Simulation summary

With PBE0@PBE, we obtain for a freestanding sheet of BiSb3S6 (in-plane uniaxial ε = +1%, ⊥ shortest lattice translation) (remark: doubtful) an electron affinity of 3.28 eV.
Calculations on a sheet of Al2SeS with DFT (r2SCAN) yield an electron affinity of 3.85 eV.
With hybrid DFT (HSE06), we obtain for a freestanding sheet of PbPS3 (strained +1% along both in-plane axes) an electron affinity of 3.94 eV.
With RPBE, we obtain for a freestanding sheet of ordered Cd0.5Mg0.5Cl2 an electron affinity of 3.83 eV.
Calculations on a freestanding sheet of PtSSe (strained +2% along both in-plane axes) with DFT (PBE) yield an electron affinity of 4.54 eV.
Calculations on a freestanding sheet of ZrPtSe2Te2 (strained -1.5% along both in-plane axes) with revTPSS (remark: doubtful) yield an electron affinity of 4.50 eV.
With DFT-LDA, we obtain for a freestanding sheet of SnSSe an electron affinity of 5.53 eV.
With SCAN, we obtain for a freestanding sheet of W2MoSe6 an electron affinity of 3.63 eV.
Calculations on a freestanding sheet of ordered W0.75Mo0.25S1.75Te0.25 (strained -2.4% along both in-plane axes) with HSE06@PBE (remark: doubtful) yield an electron affinity of 3.14 eV.
With DFT (r2SCAN), we obtain for a sheet of HfSeTe (+2.4% biaxial strain in its plane) (remark: doubtful) an electron affinity of 4.63 eV.
Calculations on a freestanding sheet of CdI2 (cadmium iodide) with DFT (PBEsol) yield an electron affinity of 3.55 eV.
Calculations on a sheet of MoSSe with HSE06@PBE (remark: doubtful) yield an electron affinity of 3.88 eV.
With DFT (PBEsol), we obtain for a freestanding sheet of As4P3Br3 (uniaxially strained by -1.2% along a shortest lattice vector) (remark: doubtful) an electron affinity of 4.49 eV.
With HSE06@PBE, we obtain for a freestanding sheet of ordered HfS1.5Se0.5 an electron affinity of 4.77 eV.
With optB88-vdW, we obtain for a freestanding sheet of ZrPtS2Se2 (remark: doubtful) an electron affinity of 5.14 eV.
With HSE06@PBE, we obtain for a freestanding sheet of ordered Sb2Se1.5Te1.25S0.25 (strained +3% along both in-plane axes) (remark: doubtful) an electron affinity of 4.00 eV.